With r2SCAN+rVV10, we obtain for a C atom (in a molecule with no bond to the surface; bonded to 3 H and Si; one of 3 alike) of intact adsorbed trimethyl(pyrrolidino)silane on α-cristobalite SiO2(101) with 4.9 single silanols per nm² (coverage 0.61 per nm²) a bond length C-H of 1.09 Å, a bond length C-Si of 1.86 Å and a height above the adsorbate-free surface's top heavy atom of 1.8 Å.
With ωB97X-D3(BJ), we obtain for gaseous InMe(NMe2)⁻ (singlet, anion of: (dimethylamido)(methyl)indium) a zero-point energy of 3.096 eV.
Calculations on interstitial He at the intrinsic stacking fault on (111) in cubic Cu (No. 225) with r²SCAN (remark: not checked against measurements) yield a segregation energy (on the lowest site in the fault, negative if bound) of -0.043 eV.
Calculations on Tl on In's site at the coherent twin boundary on (111) in cubic InP (No. 216) (rotation-type twin, total supercell charge 0) with r2SCAN (VASP) (remark: not checked against measurements) yield a segregation energy (on the site nearest the fault plane, negative if bound) of -0.001 eV.
Calculations on the gas-phase dissociative ionization e⁻ + MoCl3(NMe2) → MoCl3⁺ + NMe2 + 2 e⁻ with B2GP-PLYP-D3(BJ)//ωB97X-D3(BJ) (remark: not checked against measurements) yield a thermochemical threshold energy at 0 K of 11.94 eV.
With r2SCAN+rVV10, we obtain for Mo_2 on graphene (lowest-energy isomer identified, without surface reaction) (remark: this method missed its lab check) a binding energy per atom against isolated adatoms (positive if bound) of 1.28 eV, an energy to detach one atom as an isolated adatom of 2.56 eV, an energy per atom relative to the bulk metal of 4.42 eV and a binding energy per atom against free atoms (positive if bound) of 1.57 eV.
With harmonic transition-state theory on RPBE//rev-vdW-DF2, we obtain for CH$_{4}$* → CH$_{3}$* + H* on Mo(321) already carrying 5.4 × 10¹⁴ C adatoms/cm² (in-plane cell area 1.11 nm²) (remark: the layer has a lower arrangement that the search missed; the surface itself rearranges; counts from the reactant's rearranged layer; any barrier to entering the layer is left out) a log10 of the reaction probability per collision from the gas (300 °C, if the layer doesn't block it) of -4.0.
Calculations on a surface Hf atom (bonded to 6 O, and to O of the adsorbate; 1.1 Å below the adsorbate-free surface's top heavy atom) beside reacted acetic acid (split into C2H3O2 (on Hf) and H (on O)) on hydroxyl-covered monoclinic HfO$_{2}$(001) with a bridging OH density of 7.6 × 10¹⁴ cm⁻² (adsorbed at a surface density of 0.95 × 10¹⁴ per cm²) with r2SCAN+rVV10 (remark: other products may be lower) yield a shortest bond length Hf-O of 2.05 Å, a longest bond length Hf-O of 2.25 Å and a bond length Hf-O (to the adsorbate) of 2.16 Å.
Calculations on [Pb(NH$_{3}$)(H$_{2}$O)$_{5}$]2+ in water (distorted pentagonal pyramidal, singlet) with ωB97M-V/SMD//B3LYP-D4 with no outer waters yield an intrinsic atomic orbital charge on Pb of 1.28 e, an intrinsic atomic orbital charge on the ammonia ligand of 0.23 e, a mean intrinsic atomic orbital charge per water ligand of 0.10 e and an intrinsic atomic orbital charge on the most positive H of 0.424 e.
With LAK on r2SCAN geometries, we obtain for an O atom (bonded to 3 In and 1 Zn; 3.17 Å from the defect) at interstitial H (charge +1; as a hydroxyl; nearest metals Zn at 2.5 Å, Ga at 2.6 Å, Zn at 2.6 Å, In at 2.6 Å and In at 2.8 Å) in amorphous InGaZnO4 of low density (4.75 g/cm³) (remark: such values missed their lab check; a learned potential made the glass) a quadrupole coupling C_Q of ¹⁷O of -0.81 MHz.
With rev-vdW-DF2, we obtain for IrCp(CO)2 adsorbed on Ir(111) a shortest bond from adsorbate Ir to surface Ir of 2.56 Å, a shortest bond from adsorbate C to surface Ir of 1.98 Å, a longest C-C bond length within the adsorbate of 1.52 Å, a longest Ir-C bond length within the adsorbate of 2.14 Å and a longest C-O bond length within the adsorbate of 1.18 Å.
With r2SCAN+rVV10//rev-vdW-DF2, we obtain for the elementary step CH$_{3}$C(CH)O* + * → CH$_{3}$C(C)O* + H* on Co(0001) (remark: not checked against measurements) a reaction energy (each species adsorbed separately) of 0.64 eV.
Calculations on the second transition state in the aqueous cleavage of the Si-N bond of Si(OH)3-NH2 (a cluster model of silicon nitride) by acid hydrolysis with H3O⁺ (2 further explicit waters, etchant at 1 mol/L, associative path; at this point: Si-N breaks and 4 H transfers) with B3LYP-D4/C-PCM yield a Si-N distance (bond to the leaving group) of 2.694 Å and a magnitude of the imaginary frequency of 113 cm-1.
With r2SCAN+rVV10, we obtain for Pca2_1 HfO$_{2}$:(Y,Ti) with 12.5% Y and 6.25% Ti on the cation sublattice and 3.12% charge-compensating V_O on the O sublattice (mechanically free, single Hf$_{26}$Y$_{4}$Ti$_{2}$O$_{62}$ SQS, monodomain, long axis as 1, polarization as 3, sign of P taken from the fluorite reference) (remark: the polar phase is strongly distorted) a clamped-ion piezoelectric constant e33 of 0.44 C/m², an internal-strain part of the piezoelectric constant e33 of -1.09 C/m² and a clamped-ion elastic constant C33 of 449 GPa.
With RPBE//rev-vdW-DF2, we obtain for Al(C2H5)Cp adsorbed on Al-terminated Al3Ta(110) (remark: the same calculation in rev-vdW-DF2 missed its lab check) a formation energy (against Al(s), CH4(g) and H2(g)) of 8.11 eV.
With r²SCAN, we obtain for Si on Zr's site paired with one Zr vacancy in orthorhombic ZrSi$_{2}$ (No. 63) (remark: this method missed its lab check on diffusion in compounds) an effective formation energy (stoichiometric crystal at 300 °C) of 2.80 eV.
Calculations on the surface reaction CHCHCHCHCH_ads → CHCHCH_ads + C$_{2}$H$_{2}$_ads at the Ni/Si-terminated (111) surface of NiSi with rev-vdW-DF2 (remark: not checked against measurements) yield a reaction energy (each species adsorbed separately) of -0.59 eV.
With r2SCAN+rVV10//rev-vdW-DF2, we obtain for loss of one H atom from adsorbed CH$_{4}$ to the surface, forming CH$_{3}$* and H*, on Si-terminated WSi$_{2}$(112) in the tetragonal phase (remark: not checked against measurements) a reaction energy (each species adsorbed separately) of -1.06 eV.
With r2SCAN+rVV10//rev-vdW-DF2, we obtain for MoF6 adsorbed on Mo/N-terminated β-Mo2N(001) (remark: the same calculation in rev-vdW-DF2 missed its lab check on binding energies; may include the slab's own magnetism) a harmonic free energy of adsorption at 10 Pa (200 °C) of -3.77 eV, a harmonic free energy of adsorption at 10 Pa (300 °C) of -3.52 eV and a harmonic free energy of adsorption at 10 Pa (400 °C) of -3.27 eV.
Calculations on Al(C2H5)Cp adsorbed on Al/Ir-terminated IrAl(110) with optB88-vdW//rev-vdW-DF2 (remark: the same calculation in rev-vdW-DF2 missed its lab check) yield a formation energy (against Al(s), CH4(g) and H2(g)) of 4.07 eV.
With r²SCAN, we obtain for an O atom (bonded to 2 Ga and 1 Zn; to 2 Ga and 2 Zn without the defect; 3.04 Å from the defect) at an O vacancy (charge +2; the missing O was bonded to 1 In, 2 Ga and 1 Zn; nearest metals Zn at 2.3 Å, In at 2.6 Å, Ga at 2.8 Å, Ga at 2.9 Å and Ga at 3.1 Å) in amorphous multicomponent oxide with In, Ga and Zn cations in a mole ratio of 1:3:6 (remark: such values missed their lab check; a learned potential made the glass; the sign means little, as η is near 1) a quadrupole coupling C_Q of ¹⁷O of 4.42 MHz and a field-gradient asymmetry η of 0.96.
With r2SCAN+rVV10//rev-vdW-DF2, we obtain for the reaction Co(tmeda)* → Co(CH3N(CH3)CH2CHN(CH3)CH3)* + H* on Al/Co-terminated CoAl(110) (tmeda: tetramethylethylenediamine) (remark: this method puts whole depositions too far uphill; the energy of spin polarization is rev-vdW-DF2's; the slab's lower magnetic state isn't used) a reaction energy (each species adsorbed separately) of 0.15 eV.
Calculations on an In atom (bonded to 6 O; 3.72 Å from the defect) at interstitial H (charge +1; as a hydroxyl; nearest metals Zn at 2.3 Å, In at 2.6 Å, In at 2.8 Å, In at 2.9 Å and Zn at 3.2 Å) in a-InZnO (In:Zn = 1:2) with LAK on r2SCAN geometries (remark: such values missed their lab check, which had only other elements; a learned potential made the glass) yield a quadrupole coupling C_Q of ¹¹⁵In of 316 MHz.
With HSE06, we obtain for C_Si + H near the 4H-SiC/SiO$_{2}$ interface (polar faces) (interface 1 (SiO$_{2}$ on the silicon face, (0001), of 4H-SiC), 5.8 Å into the 4H-SiC) (remark: one site in one model; the passivant doesn't stay bonded at the defect; not checked against measurements) a binding energy (positive if bound) relative to a free H atom (charge +1 before and after) of 3.58 eV, a binding energy (positive if bound) relative to a free H atom (charge 0 before and after) of 1.89 eV, a binding energy (positive if bound) relative to a free H atom (Fermi level at the VBM of 4H-SiC) of 3.39 eV and a binding energy (positive if bound) relative to a free H atom (Fermi level at mid-gap of 4H-SiC) of 1.89 eV.
Calculations on the etch step (*Si)SiF3 + HF(g) + H2O(g) → *SiH + H2O(g) + SiF4(g) (HF breaking the last Si-Si back bond, with H2O as the proton's relay; once the site has reacted with 2 HF) on Si$_{0.5}$Ge$_{0.5}$(100)(2×1) with one H per dimer atom (initial bond lengths of one Si at the site: Si–F 1.58, 1.59 and 1.59 Å, Si–Si 2.33 Å, 1.22 nm² surface cell) with ωB97M-V//r2SCAN+rVV10 with a CCSD(T) cluster correction (remark: not checked against measurements; one random arrangement of the alloy) yield a co-adsorption energy of both molecules before reaction (negative if bound) of -0.70 eV, a reaction energy (from the separated reactants to the separated products) of -1.58 eV, a reaction energy (from the separated reactants to the adsorbed products, before desorption) of -2.08 eV and a desorption energy of both gaseous products of 0.50 eV.
With ωB97M-V/SMD//B3LYP-D4, we obtain for the second intermediate in the aqueous cleavage of the Si-O bond of Si(OSi(OH)3)(OH)2-OSi(OH)3 (a cluster model of SiO2) by HF2⁻ (3 further explicit waters, etchant at 1 mol/L, associative path; at this point: adduct) a Si-O Wiberg bond order (bond to the leaving group) of 0.37, an intrinsic atomic orbital charge on the central Si of 1.94 e, an intrinsic atomic orbital charge on the leaving O of -0.89 e and a Si-F Wiberg bond order (new bond) of 0.52.
Calculations on C adatom defect on a suspended 1T-PtSe$_{2}$ monolayer with rev-vdW-DF2 (remark: depends on the cell's size; the same atoms are lower as another defect; not checked against measurements) yield a binding energy of the free neutral atom to the sheet (positive if bound) of 3.78 eV.
Calculations on gaseous SnCl3(NHtBu)⁺ (doublet, cation of: (tert-butylamido)trichlorotin) with ωB97X-D3(BJ) (remark: the ion is at best metastable) yield a zero-point energy of 3.856 eV.
Calculations on a surface Zr atom (bonded to 5 O and 2 F; 1.4 Å below the surface's top heavy atom; one of 4 alike) of fluorinated monoclinic ZrO2(001), with 7.5 bridging F per nm² with HSE06 ΔSCF on r2SCAN+rVV10 geometries (remark: its lab check passed, but had no case like this; less sure for a transition metal in a compound) yield a core-level Zr 3d5/2 binding-energy shift (relative to the substrate's own line) of 0.33 eV.
With scalar-relativistic PBE0, we obtain for an isolated neutral Ga–In atom pair (lowest state found, referenced to the free atoms) (remark: not checked against measurements) an interaction energy (1.3 Å apart) of 43.35 eV, an interaction energy (1.4 Å apart) of 27.95 eV, an interaction energy (1.5 Å apart) of 18.05 eV, an interaction energy (1.6 Å apart) of 11.56 eV, an interaction energy (1.8 Å apart) of 4.319 eV and an interaction energy (2 Å apart) of 1.009 eV.
With r2SCAN-D4//PBE0-D3(BJ), we obtain for the gas-phase reaction [AlH2(OtBu)]2 → 2 AlH2(OtBu) (remark: not checked against measurements) a dissociation enthalpy at 298 K of 264.4 kJ/mol.
Calculations on polar orthorhombic (Pca21) ZrO2 with Ge on 6.25% of the cation sites ((001) film at +2% biaxial strain, one quasi-random Zr30Ge2O64 cell) with PBEsol (remark: not checked against measurements) yield a mean static permittivity (at fixed strain) of 30.7, a static permittivity normal to the film (at fixed strain) of 33.1, a mean optical permittivity of 5.44, a static permittivity along the long axis a (at fixed strain) of 22.4, a static permittivity along b (at fixed strain) of 36.5 and a static permittivity along the polar axis c (at fixed strain) of 33.1.